Relaxed structures from a DFT study of S on N's site next to Zr on Al's site in AlN (P63mc)

They can include metastable forms and reference structures, such as a clean host or a free molecule. Learned potentials proposed many of the starting structures, and made any amorphous part.

A periodic cell (Al149N149SZr, charge +1, net moment 1 μB), relaxed in HSE06:
300
Lattice="15.5237 0 0 -7.7618 13.4439 0 0 0 14.9044" pbc="T T T"
N 4.658 4.249 1.802
N 2.842 7.296 1.773
N 6.469 7.294 1.774
N -0.005 1.789 1.896
N 3.084 1.752 1.892
N 6.229 1.751 1.892
N 9.318 1.789 1.896
N 12.418 1.79 1.893
N -1.556 4.478 1.896
N 1.556 4.484 1.898
N 7.757 4.484 1.898
N 10.869 4.477 1.896
Zr 4.652 6.372 1.932
N -3.106 7.175 1.889
N -0.064 7.176 1.89
N 9.376 7.176 1.89
N 4.656 9.835 1.893
N -4.65 9.865 1.894
N -1.561 9.865 1.894
N 1.519 9.902 1.891
N 7.793 9.901 1.891
N -6.206 12.548 1.89
N -3.106 12.543 1.894
N -0.005 12.548 1.89
N 3.106 12.546 1.896
N 6.207 12.546 1.896
Al 1.539 0.881 2.48
Al 4.656 0.887 2.475
Al 7.774 0.881 2.48
Al 10.871 0.895 2.48
Al 13.966 0.895 2.48
Al 3.091 3.529 2.48
Al 6.223 3.528 2.48
Al -0.006 3.579 2.481
Al 9.32 3.579 2.481
Al 12.418 3.577 2.481
Al -1.582 6.268 2.481
Al 1.459 6.278 2.479
Al 7.852 6.278 2.479
Al 10.894 6.268 2.481
Al -3.106 8.964 2.478
Al -0.016 8.97 2.474
Al 3.054 9.014 2.481
Al 6.258 9.011 2.481
Al 9.329 8.97 2.474
Al 4.657 11.649 2.479
Al -4.657 11.654 2.478
Al -1.554 11.654 2.478
Al 1.541 11.674 2.481
Al 7.771 11.674 2.481
N 1.535 0.882 4.379
N 4.656 0.891 4.383
N 7.778 0.882 4.379
N 10.87 0.896 4.378
N 13.966 0.896 4.378
N 3.074 3.53 4.387
N 6.239 3.53 4.388
N -0.003 3.583 4.381
N 9.316 3.583 4.381
N 12.418 3.578 4.378
N -1.576 6.265 4.38
N 1.485 6.278 4.385
S 4.657 6.273 4.367
N 7.828 6.278 4.386
N 10.889 6.265 4.38
N -3.106 8.961 4.379
N -0.009 8.966 4.382
N 3.064 9.016 4.384
N 6.249 9.016 4.384
N 9.321 8.966 4.382
N 4.656 11.648 4.379
N -4.659 11.653 4.379
N -1.552 11.653 4.379
N 1.546 11.674 4.379
N 7.767 11.674 4.379
Al 3.078 1.741 4.973
Al 6.235 1.741 4.973
Al -0.008 1.789 4.966
Al 9.321 1.789 4.966
Al 12.418 1.791 4.966
Al -1.56 4.475 4.966
Al 1.541 4.475 4.979
Al 7.772 4.475 4.979
Al 10.872 4.475 4.966
Al -3.106 7.173 4.972
Al -0.062 7.175 4.975
Al 9.375 7.175 4.975
Al -4.649 9.865 4.966
Al -1.562 9.865 4.966
Al 1.515 9.909 4.974
Al 4.656 9.864 4.976
Al 7.798 9.908 4.974
Al -6.208 12.548 4.971
Al -3.106 12.54 4.966
Al -0.003 12.548 4.971
Al 3.106 12.553 4.965
Al 6.207 12.553 4.965
Al 4.656 4.189 5.074
Al 2.85 7.318 5.074
Al 6.463 7.318 5.074
N -0.002 1.791 6.863
N 3.101 1.786 6.87
N 6.212 1.786 6.871
N 9.315 1.791 6.863
N 12.418 1.791 6.863
N 4.657 4.444 6.919
N -1.555 4.481 6.863
N 1.553 4.483 6.878
N 7.76 4.482 6.878
N 10.868 4.481 6.863
N -3.105 7.173 6.866
N -0.009 7.171 6.871
N 3.071 7.187 6.915
N 6.242 7.187 6.916
N 9.322 7.171 6.871
N -4.655 9.861 6.862
N -1.556 9.861 6.862
N 1.546 9.864 6.871
N 4.656 9.853 6.876
N 7.766 9.864 6.871
N -6.208 12.547 6.866
N -3.105 12.546 6.863
N -0.003 12.547 6.866
N 3.104 12.547 6.862
N 6.209 12.547 6.862
Al 4.656 6.273 7.448
Al 4.656 11.658 7.45
Al 1.545 0.891 7.456
Al 4.656 0.889 7.455
Al 7.768 0.891 7.456
Al 10.868 0.896 7.451
Al 13.969 0.896 7.451
Al -0.009 3.58 7.451
Al 3.085 3.567 7.49
Al 6.228 3.567 7.49
Al 9.322 3.58 7.451
Al 12.418 3.582 7.451
Al -1.562 6.27 7.456
Al 1.525 6.266 7.491
Al 7.788 6.266 7.491
Al 10.875 6.27 7.456
Al -3.106 8.965 7.453
Al -0.009 8.967 7.455
Al 3.097 8.987 7.49
Al 6.216 8.987 7.49
Al 9.322 8.967 7.455
Al -4.656 11.651 7.453
Al -1.555 11.651 7.453
Al 1.55 11.66 7.455
Al 7.763 11.66 7.455
N 1.549 0.896 9.349
N 4.656 0.894 9.348
N 7.764 0.896 9.349
N 10.867 0.896 9.346
N 13.97 0.896 9.346
N -0.006 3.582 9.345
N 9.319 3.582 9.345
N 12.418 3.583 9.346
N -1.556 6.271 9.348
N 10.869 6.271 9.348
N -3.106 8.963 9.348
N -0.005 8.965 9.347
N 9.318 8.965 9.347
N -4.657 11.652 9.348
N -1.554 11.652 9.348
N 1.552 11.655 9.348
N 4.656 11.656 9.344
N 7.761 11.655 9.348
N 3.1 3.582 9.374
N 6.213 3.582 9.375
N 1.546 6.273 9.376
N 4.656 6.275 9.351
N 7.767 6.273 9.376
N 3.102 8.967 9.375
N 6.211 8.967 9.375
Al -0.004 1.79 9.935
Al 3.103 1.781 9.939
Al 6.21 1.781 9.939
Al 9.317 1.79 9.935
Al 12.418 1.792 9.934
Al -1.556 4.479 9.935
Al 1.539 4.473 9.94
Al 4.656 4.483 9.948
Al 7.774 4.473 9.94
Al 10.869 4.479 9.935
Al -3.106 7.172 9.934
Al -0.014 7.176 9.936
Al 9.327 7.176 9.937
Al -4.654 9.862 9.936
Al -1.557 9.862 9.936
Al 1.539 9.867 9.936
Al 4.656 9.874 9.939
Al 7.773 9.867 9.937
Al -6.209 12.548 9.935
Al -3.106 12.546 9.937
Al -0.002 12.548 9.935
Al 3.104 12.551 9.935
Al 6.209 12.551 9.935
Al 3.105 7.169 9.95
Al 6.208 7.169 9.95
N -0.003 1.791 11.831
N 3.104 1.783 11.828
N 6.209 1.783 11.828
N 9.316 1.791 11.831
N 12.418 1.792 11.831
N -1.555 4.48 11.83
N 1.54 4.473 11.824
N 7.773 4.473 11.824
N 10.868 4.48 11.83
N -3.106 7.173 11.828
N -0.015 7.178 11.824
N 9.327 7.178 11.824
N -4.655 9.862 11.831
N -1.556 9.862 11.831
N 1.539 9.867 11.825
N 4.656 9.873 11.823
N 7.774 9.867 11.825
N -6.208 12.548 11.829
N -3.106 12.547 11.832
N -0.003 12.548 11.829
N 3.104 12.549 11.83
N 6.209 12.549 11.83
N 4.656 4.488 11.859
N 3.107 7.168 11.865
N 6.206 7.168 11.864
Al 1.548 0.893 12.416
Al 4.656 0.892 12.419
Al 7.765 0.893 12.416
Al 10.867 0.896 12.418
Al 13.969 0.896 12.418
Al -0.01 3.579 12.421
Al 3.087 3.572 12.397
Al 6.226 3.572 12.397
Al 9.323 3.579 12.421
Al 12.418 3.583 12.418
Al -1.561 6.272 12.414
Al 1.523 6.263 12.387
Al 7.79 6.263 12.388
Al 10.873 6.272 12.414
Al -3.106 8.964 12.417
Al -0.008 8.967 12.417
Al 3.098 8.991 12.388
Al 6.214 8.99 12.388
Al 9.32 8.967 12.417
Al -4.657 11.653 12.417
Al -1.554 11.653 12.417
Al 1.548 11.659 12.415
Al 4.656 11.662 12.42
Al 7.764 11.659 12.415
Al 4.657 6.273 12.454
N 1.544 0.892 14.31
N 4.656 0.898 14.317
N 7.769 0.892 14.31
N 10.868 0.896 14.315
N 13.968 0.896 14.315
N -0.009 3.58 14.318
N 3.072 3.563 14.283
N 6.241 3.563 14.283
N 9.322 3.58 14.318
N 12.418 3.581 14.314
N -1.566 6.268 14.308
N 1.5 6.258 14.271
N 7.812 6.258 14.271
N 10.878 6.268 14.308
N -3.106 8.963 14.314
N -0.004 8.965 14.315
N 3.091 9.013 14.273
N 6.221 9.012 14.274
N 9.317 8.964 14.315
N -4.657 11.653 14.314
N -1.554 11.653 14.314
N 1.549 11.665 14.309
N 4.656 11.657 14.318
N 7.764 11.664 14.309
N 4.656 6.277 14.428
Al 4.656 4.363 14.834
Al 2.982 7.241 14.785
Al 6.33 7.24 14.788
Al -0.005 1.789 14.901
Al 3.093 1.775 14.9
Al 6.22 1.775 14.9
Al 9.318 1.789 14.901
Al 12.418 1.791 14.9
Al -1.559 4.479 14.9
Al 1.541 4.477 14.892
Al 7.772 4.476 14.892
Al 10.872 4.479 14.9
Al -3.106 7.172 14.898
Al -0.032 7.172 14.897
Al 9.344 7.171 14.897
Al -4.653 9.863 14.901
Al -1.558 9.863 14.901
Al 1.534 9.884 14.898
Al 4.656 9.865 14.889
Al 7.778 9.884 14.899
Al -3.106 12.547 14.902
Al -6.208 12.55 14.899
Al -0.003 12.55 14.899
Al 3.103 12.551 14.9
Al 6.21 12.551 14.9

A periodic cell (Al149N149SZr, net moment 2 μB), relaxed in HSE06:
300
Lattice="15.5237 0 0 -7.7618 13.4439 0 0 0 14.9044" pbc="T T T"
Al -0.002 1.791 -0.001
Al 3.094 1.78 0
Al 6.219 1.78 0
Al 9.315 1.791 -0.001
Al -1.555 4.481 -0.001
Al 10.868 4.481 -0.001
Al -0.017 7.168 0
Al 9.329 7.168 0
Al -4.657 9.859 0.001
Al -1.554 9.859 0.001
Al 1.546 9.874 0
Al 7.767 9.874 0
Al -3.106 12.546 0.001
Al 3.103 12.549 -0.001
Al 6.209 12.549 -0.001
N 4.656 4.157 1.77
N 2.823 7.332 1.77
N 6.489 7.332 1.77
N 3.074 1.739 1.895
N 6.238 1.739 1.895
N -0.006 1.792 1.899
N 9.319 1.792 1.899
N 12.418 1.792 1.895
N -1.556 4.477 1.899
N 1.559 4.485 1.898
N 7.754 4.485 1.898
N 10.869 4.477 1.899
Zr 4.656 6.274 1.917
N -3.106 7.172 1.893
N -0.062 7.171 1.895
N 9.375 7.171 1.895
N -4.652 9.862 1.897
N -1.56 9.862 1.897
N 1.52 9.911 1.895
N 4.656 9.85 1.898
N 7.793 9.911 1.895
N -6.208 12.546 1.893
N -3.106 12.54 1.897
N -0.003 12.546 1.893
N 3.106 12.552 1.899
N 6.207 12.552 1.899
Al 1.535 0.878 2.483
Al 4.656 0.89 2.474
Al 7.777 0.878 2.483
Al 10.871 0.899 2.482
Al 13.966 0.899 2.482
Al 3.091 3.525 2.484
Al 6.222 3.525 2.484
Al 0 3.585 2.48
Al 9.313 3.585 2.48
Al 12.418 3.579 2.482
Al -1.577 6.269 2.483
Al 1.493 6.292 2.484
Al 7.82 6.292 2.484
Al 10.889 6.269 2.483
Al -3.106 8.962 2.479
Al -0.006 8.966 2.474
Al 3.058 9.004 2.484
Al 6.254 9.004 2.484
Al 9.319 8.966 2.474
Al -4.659 11.652 2.479
Al -1.553 11.652 2.479
Al 1.544 11.674 2.483
Al 4.656 11.651 2.48
Al 7.769 11.674 2.483
S 4.656 6.274 4.342
N 1.533 0.88 4.383
N 4.656 0.887 4.384
N 7.779 0.88 4.383
N 10.87 0.899 4.381
N 13.966 0.899 4.381
N 3.074 3.524 4.394
N 6.239 3.524 4.394
N -0.003 3.584 4.383
N 9.315 3.584 4.383
N 12.418 3.58 4.381
N -1.576 6.266 4.383
N 1.483 6.278 4.394
N 7.829 6.278 4.393
N 10.889 6.266 4.383
N -3.106 8.961 4.381
N -0.008 8.967 4.384
N 3.066 9.019 4.394
N 6.246 9.019 4.394
N 9.321 8.967 4.384
N -4.659 11.652 4.381
N -1.552 11.652 4.381
N 1.547 11.675 4.383
N 4.656 11.653 4.383
N 7.766 11.675 4.383
Al 3.08 1.741 4.973
Al 6.233 1.741 4.973
Al -0.007 1.791 4.966
Al 9.32 1.791 4.966
Al 12.418 1.792 4.968
Al -1.558 4.476 4.966
Al 1.546 4.478 4.975
Al 7.766 4.478 4.975
Al 10.87 4.476 4.966
Al -3.106 7.172 4.973
Al -0.057 7.175 4.973
Al 9.37 7.175 4.973
Al -4.651 9.863 4.965
Al -1.561 9.863 4.965
Al 1.519 9.905 4.973
Al 4.656 9.865 4.975
Al 7.793 9.905 4.973
Al -6.209 12.546 4.973
Al -3.106 12.539 4.965
Al -0.003 12.546 4.973
Al 3.106 12.554 4.966
Al 6.207 12.554 4.966
Al 4.656 4.21 5.065
Al 2.869 7.305 5.065
Al 6.443 7.305 5.065
N -0.002 1.791 6.864
N 3.1 1.781 6.872
N 6.212 1.781 6.872
N 9.315 1.791 6.864
N 12.418 1.792 6.865
N 4.656 4.44 6.917
N -1.555 4.481 6.864
N 1.552 4.481 6.877
N 7.761 4.481 6.877
N 10.868 4.481 6.864
N -3.106 7.173 6.868
N -0.012 7.173 6.872
N 3.068 7.191 6.917
N 6.244 7.191 6.917
N 9.325 7.173 6.872
N -4.654 9.861 6.863
N -1.557 9.861 6.863
N 1.543 9.867 6.872
N 4.656 9.858 6.877
N 7.769 9.867 6.872
N -6.208 12.546 6.868
N -3.106 12.543 6.863
N -0.003 12.546 6.868
N 3.103 12.549 6.864
N 6.209 12.549 6.864
Al 4.656 6.274 7.433
Al 1.545 0.89 7.456
Al 4.656 0.887 7.455
Al 7.768 0.89 7.456
Al 10.867 0.897 7.452
Al 13.969 0.897 7.452
Al -0.008 3.581 7.45
Al 3.086 3.566 7.483
Al 6.227 3.566 7.483
Al 9.32 3.581 7.45
Al 12.418 3.583 7.452
Al -1.561 6.271 7.456
Al 1.526 6.267 7.483
Al 7.786 6.267 7.483
Al 10.874 6.271 7.456
Al -3.106 8.964 7.454
Al -0.009 8.967 7.455
Al 3.097 8.988 7.483
Al 6.216 8.988 7.483
Al 9.321 8.967 7.455
Al -4.656 11.65 7.454
Al -1.555 11.65 7.454
Al 1.55 11.66 7.456
Al 4.656 11.659 7.45
Al 7.763 11.66 7.456
N 1.547 0.894 9.349
N 4.656 0.891 9.347
N 7.765 0.894 9.349
N 10.867 0.897 9.348
N 13.969 0.897 9.348
N -0.008 3.581 9.344
N 9.32 3.581 9.344
N 12.418 3.583 9.348
N -1.557 6.271 9.349
N 4.656 6.274 9.337
N 10.87 6.271 9.349
N -3.106 8.963 9.35
N -0.005 8.965 9.347
N 9.318 8.965 9.347
N -4.657 11.651 9.35
N -1.554 11.651 9.35
N 1.552 11.656 9.349
N 4.656 11.659 9.344
N 7.761 11.656 9.349
N 3.098 3.579 9.368
N 6.214 3.579 9.368
N 1.543 6.272 9.368
N 7.769 6.272 9.368
N 3.101 8.97 9.368
N 6.211 8.97 9.368
Al -0.004 1.791 9.937
Al 3.103 1.78 9.937
Al 6.21 1.78 9.937
Al 9.316 1.791 9.937
Al 12.418 1.792 9.937
Al -1.556 4.479 9.937
Al 1.539 4.474 9.936
Al 4.656 4.483 9.937
Al 7.773 4.474 9.936
Al 10.868 4.479 9.937
Al -3.106 7.171 9.938
Al -0.012 7.175 9.937
Al 3.106 7.169 9.937
Al 6.207 7.169 9.937
Al 9.324 7.175 9.937
Al -4.656 9.86 9.939
Al -1.556 9.86 9.939
Al 1.542 9.866 9.937
Al 4.656 9.873 9.936
Al 7.771 9.866 9.937
Al -6.21 12.547 9.938
Al -3.106 12.545 9.939
Al -0.002 12.547 9.938
Al 3.104 12.551 9.937
Al 6.208 12.551 9.937
N -0.003 1.791 11.832
N 3.104 1.779 11.824
N 6.209 1.779 11.824
N 9.315 1.791 11.832
N 12.418 1.792 11.833
N -1.555 4.48 11.832
N 1.539 4.474 11.817
N 4.656 4.483 11.84
N 7.774 4.474 11.817
N 10.867 4.48 11.832
N -3.106 7.172 11.831
N -0.013 7.177 11.824
N 3.106 7.169 11.84
N 6.207 7.169 11.84
N 9.325 7.177 11.823
N -4.656 9.86 11.834
N -1.555 9.86 11.834
N 1.54 9.866 11.824
N 4.656 9.873 11.817
N 7.773 9.866 11.824
N -6.209 12.547 11.831
N -3.106 12.545 11.834
N -0.002 12.547 11.831
N 3.104 12.549 11.832
N 6.209 12.549 11.832
Al 1.549 0.893 12.419
Al 4.656 0.893 12.421
Al 7.763 0.893 12.419
Al 10.866 0.896 12.421
Al 13.97 0.896 12.421
Al -0.006 3.582 12.423
Al 3.088 3.573 12.39
Al 6.224 3.573 12.39
Al 9.318 3.582 12.423
Al 12.418 3.584 12.421
Al -1.557 6.273 12.419
Al 1.534 6.266 12.39
Al 4.656 6.274 12.446
Al 7.779 6.266 12.39
Al 10.87 6.273 12.419
Al -3.106 8.963 12.421
Al -0.004 8.964 12.422
Al 3.102 8.982 12.39
Al 6.211 8.982 12.39
Al 9.316 8.964 12.421
Al -4.658 11.651 12.421
Al -1.553 11.651 12.421
Al 1.55 11.655 12.419
Al 4.656 11.657 12.424
Al 7.762 11.655 12.419
N 1.544 0.89 14.311
N 4.656 0.895 14.318
N 7.769 0.89 14.311
N 10.867 0.897 14.317
N 13.969 0.897 14.317
N -0.006 3.582 14.32
N 3.069 3.556 14.267
N 6.244 3.556 14.267
N 9.318 3.582 14.32
N 12.418 3.583 14.317
N -1.563 6.27 14.311
N 1.509 6.258 14.267
N 7.804 6.258 14.267
N 10.875 6.27 14.311
N -3.106 8.963 14.317
N -0.002 8.963 14.318
N 3.096 9.008 14.267
N 6.216 9.008 14.267
N 9.314 8.963 14.318
N -4.658 11.651 14.317
N -1.553 11.651 14.317
N 1.55 11.661 14.311
N 4.656 11.657 14.32
N 7.762 11.661 14.311
N 4.656 6.274 14.366
Al 4.656 4.369 14.82
Al 3.007 7.226 14.82
Al 6.306 7.226 14.82
Al 12.418 1.792 14.902
Al 1.554 4.482 14.894
Al 7.759 4.482 14.894
Al -3.106 7.17 14.902
Al 4.656 9.856 14.894
Al -6.211 12.548 14.902
Al -0.001 12.548 14.902

A periodic cell (Al149N149SZr, charge -1, net moment 1 μB), relaxed in HSE06:
300
Lattice="15.5237 0 0 -7.7618 13.4439 0 0 0 14.9044" pbc="T T T"
Al 0 1.793 0.001
Al 3.099 1.79 0.004
Al 6.216 1.789 0.007
Al 9.31 1.796 0.001
Al 12.417 1.793 0
Al -1.552 4.481 0.001
Al 10.86 4.482 0.001
Al -3.104 7.168 0.001
Al -0.001 7.163 0.006
Al 9.319 7.165 0.007
Al -4.658 9.857 0.005
Al -1.55 9.856 0.006
Al 1.557 9.861 0.006
Al 7.76 9.864 0.004
Al -6.211 12.547 0
Al -3.105 12.548 0.005
Al 0.002 12.546 0.001
Al 3.104 12.546 0.001
Al 6.208 12.546 0.001
N 4.634 4.108 1.757
N 2.819 7.334 1.79
N 6.521 7.375 1.757
N 3.065 1.73 1.899
N 6.241 1.744 1.902
N -0.01 1.79 1.901
N 9.318 1.793 1.901
N 12.416 1.793 1.898
N -1.56 4.476 1.901
N 1.55 4.481 1.903
N 7.752 4.486 1.898
N 10.867 4.476 1.901
Zr 4.722 6.236 1.879
N -3.106 7.171 1.897
N -0.062 7.167 1.9
N 9.371 7.165 1.902
N -4.652 9.861 1.901
N -1.557 9.86 1.902
N 1.523 9.913 1.9
N 4.656 9.859 1.903
N 7.796 9.923 1.899
N -6.209 12.546 1.896
N -3.105 12.541 1.901
N -0.002 12.547 1.897
N 3.105 12.556 1.901
N 6.206 12.555 1.901
Al 1.532 0.876 2.485
Al 4.657 0.898 2.474
Al 7.774 0.882 2.485
Al 10.867 0.901 2.483
Al 13.963 0.9 2.484
Al 3.083 3.521 2.488
Al -0.002 3.586 2.481
Al 6.206 3.551 2.496
Al 9.304 3.59 2.479
Al 12.415 3.581 2.483
Al -1.575 6.268 2.484
Al 1.509 6.294 2.49
Al 7.789 6.292 2.496
Al 10.884 6.269 2.485
Al -3.105 8.96 2.48
Al 0.003 8.96 2.475
Al 3.065 8.988 2.49
Al 6.253 9.012 2.488
Al 9.311 8.96 2.474
Al -4.659 11.651 2.48
Al -1.551 11.651 2.48
Al 1.545 11.672 2.484
Al 4.654 11.651 2.481
Al 7.768 11.677 2.485
S 4.663 6.27 4.288
N 1.531 0.879 4.387
N 4.655 0.884 4.387
N 7.779 0.878 4.387
N 10.869 0.9 4.383
N 13.964 0.899 4.384
N 3.071 3.521 4.402
N 6.239 3.517 4.406
N -0.007 3.581 4.386
N 9.314 3.584 4.385
N 12.416 3.58 4.383
N -1.576 6.265 4.386
N 1.483 6.273 4.402
N 7.835 6.28 4.406
N 10.89 6.266 4.387
N -3.105 8.961 4.384
N -0.008 8.966 4.387
N 3.069 9.022 4.402
N 6.247 9.023 4.402
N 9.323 8.969 4.387
N -4.659 11.652 4.383
N -1.552 11.651 4.384
N 1.547 11.675 4.386
N 4.656 11.657 4.386
N 7.766 11.677 4.387
Al 3.081 1.742 4.974
Al 6.23 1.741 4.974
Al -0.008 1.791 4.968
Al 9.317 1.792 4.966
Al 12.416 1.793 4.969
Al -1.558 4.476 4.967
Al 1.547 4.477 4.975
Al 7.76 4.481 4.974
Al 10.867 4.477 4.966
Al -3.104 7.171 4.974
Al -0.052 7.173 4.973
Al 9.369 7.176 4.974
Al -4.65 9.862 4.965
Al -1.558 9.861 4.966
Al 1.523 9.901 4.973
Al 4.657 9.864 4.975
Al 7.793 9.903 4.974
Al -6.209 12.546 4.974
Al -3.105 12.539 4.965
Al -0.002 12.545 4.973
Al 3.105 12.554 4.967
Al 6.206 12.554 4.968
Al 4.659 4.23 5.055
Al 2.891 7.292 5.052
Al 6.427 7.293 5.055
N -0.004 1.789 6.867
N 3.099 1.776 6.873
N 6.212 1.775 6.874
N 9.315 1.79 6.866
N 12.417 1.792 6.868
N 4.653 4.438 6.913
N -1.557 4.48 6.866
N 1.548 4.478 6.877
N 7.762 4.48 6.877
N 10.868 4.481 6.866
N -3.104 7.173 6.871
N -0.015 7.173 6.873
N 3.068 7.19 6.914
N 6.244 7.194 6.914
N 9.33 7.175 6.874
N -4.652 9.861 6.865
N -1.556 9.86 6.866
N 1.541 9.869 6.873
N 4.657 9.863 6.877
N 7.773 9.87 6.874
N -6.207 12.545 6.871
N -3.105 12.541 6.865
N -0.003 12.544 6.871
N 3.102 12.551 6.866
N 6.209 12.551 6.867
Al 9.319 3.581 7.45
Al 4.656 6.273 7.419
Al 1.545 0.89 7.458
Al 4.656 0.885 7.455
Al 7.767 0.889 7.457
Al 10.866 0.897 7.455
Al 13.968 0.897 7.455
Al -0.008 3.581 7.452
Al 3.085 3.564 7.476
Al 6.225 3.565 7.474
Al 12.417 3.583 7.455
Al -1.56 6.271 7.458
Al 1.527 6.267 7.475
Al 7.786 6.269 7.474
Al 10.875 6.271 7.457
Al -3.105 8.964 7.456
Al -0.007 8.966 7.456
Al 3.097 8.986 7.475
Al 6.216 8.989 7.476
Al 9.322 8.968 7.455
Al -4.656 11.65 7.456
Al -1.554 11.649 7.456
Al 1.55 11.658 7.458
Al 4.656 11.659 7.452
Al 7.763 11.66 7.458
N 4.656 0.888 9.346
N 7.767 0.892 9.349
N -0.01 3.58 9.345
N 9.322 3.58 9.342
N 4.657 6.273 9.322
N 10.872 6.27 9.349
N -0.004 8.964 9.348
N 9.319 8.966 9.346
N 4.656 11.661 9.345
N 1.546 0.893 9.35
N 10.867 0.897 9.351
N 13.969 0.897 9.351
N 3.094 3.575 9.359
N 6.216 3.576 9.357
N 12.418 3.583 9.351
N -1.557 6.27 9.351
N 1.54 6.269 9.358
N 7.772 6.272 9.357
N -3.105 8.962 9.352
N 3.101 8.974 9.358
N 6.212 8.975 9.359
N -1.553 11.65 9.352
N -4.657 11.65 9.352
N 1.552 11.656 9.351
N 7.761 11.657 9.35
Al -0.004 1.791 9.94
Al 3.103 1.781 9.936
Al 6.21 1.78 9.934
Al 9.315 1.792 9.94
Al 12.418 1.792 9.941
Al -1.555 4.479 9.941
Al 1.54 4.475 9.933
Al 4.655 4.482 9.922
Al 7.771 4.475 9.928
Al 10.867 4.479 9.94
Al -3.105 7.17 9.941
Al -0.008 7.173 9.939
Al 3.104 7.169 9.921
Al 6.207 7.17 9.922
Al 9.324 7.175 9.934
Al -4.655 9.859 9.943
Al -1.553 9.858 9.943
Al 1.545 9.863 9.939
Al 4.655 9.871 9.933
Al 7.77 9.865 9.936
Al -6.21 12.547 9.941
Al -3.105 12.544 9.943
Al -0.001 12.546 9.941
Al 3.104 12.55 9.941
Al 6.208 12.55 9.94
N -0.002 1.791 11.834
N 3.104 1.776 11.82
N 6.209 1.776 11.817
N 9.314 1.792 11.834
N 12.418 1.792 11.836
N -1.555 4.479 11.835
N 1.539 4.475 11.811
N 4.655 4.477 11.813
N 7.773 4.474 11.806
N 10.866 4.48 11.834
N -3.104 7.17 11.834
N -0.01 7.174 11.825
N 3.102 7.171 11.81
N 6.211 7.172 11.813
N 9.327 7.177 11.817
N -4.655 9.859 11.837
N -1.553 9.858 11.837
N 1.543 9.863 11.825
N 4.655 9.872 11.811
N 7.775 9.866 11.82
N -6.209 12.546 11.834
N -3.105 12.544 11.837
N -0.001 12.545 11.834
N 3.104 12.549 11.835
N 6.208 12.549 11.834
Al 1.551 0.894 12.423
Al 4.657 0.895 12.424
Al 7.761 0.894 12.423
Al 10.864 0.896 12.426
Al 13.97 0.896 12.425
Al -0.001 3.584 12.427
Al 3.093 3.576 12.386
Al 6.22 3.577 12.383
Al 9.312 3.585 12.428
Al 12.417 3.585 12.426
Al -1.553 6.273 12.424
Al 1.546 6.268 12.395
Al 4.655 6.274 12.423
Al 7.773 6.268 12.383
Al 10.867 6.274 12.423
Al -3.104 8.961 12.426
Al 0.001 8.961 12.426
Al 3.106 8.97 12.395
Al 6.21 8.976 12.386
Al 9.314 8.961 12.424
Al -1.552 11.65 12.426
Al -4.657 11.65 12.426
Al 1.552 11.65 12.424
Al 4.656 11.651 12.428
Al 7.762 11.651 12.423
N 1.545 0.89 14.314
N 4.657 0.894 14.321
N 7.767 0.889 14.314
N 10.865 0.897 14.321
N 13.968 0.897 14.32
N 6.244 3.548 14.251
N -0.002 3.583 14.322
N 3.074 3.555 14.256
N 9.311 3.586 14.321
N 12.417 3.584 14.321
N -1.558 6.271 14.315
N 1.52 6.258 14.269
N 4.652 6.276 14.295
N 7.81 6.261 14.251
N 10.875 6.272 14.314
N -3.104 8.962 14.321
N 0.001 8.961 14.322
N 3.101 8.997 14.269
N 6.219 9.003 14.255
N 9.315 8.962 14.321
N -1.552 11.649 14.321
N -4.657 11.65 14.321
N 1.551 11.656 14.315
N 4.657 11.653 14.322
N 7.763 11.659 14.314
Al 4.669 4.393 14.823
Al 6.291 7.202 14.822
Al 1.569 4.487 14.898
Al 7.734 4.496 14.899
Al 3.045 7.203 14.857
Al 4.66 9.84 14.898
